{"formula": "(1 0 0) double perovskite Ba2NiWO6 surface", "case": "O-terminated, with 2 Ba beneath, from the bulk band edges", "xc": "r²SCAN+U", "ionization energy [eV]": 4.19}